Computed values

cubic rocksalt (B1) Al0.75Sc0.25N with 25% gallium substitution on the cation sublattice, stress-free, one quasi-random Al24Sc12Ga12N48 cell
functional: DFT (PBEsol)
lattice parameter a: 4.213 Å

polar orthorhombic (Pca21) ZrO2 with Ga on 6.25% of the cation sites and Nb on 6.25% of the cation sites, stress-free, one quasi-random Zr28Ga2Nb2O64 cell
functional: DFT (PBEsol)
remark: not checked against measurements
lattice parameter a: 5.260 Å
b-axis length: 5.023 Å
lattice constant c: 5.053 Å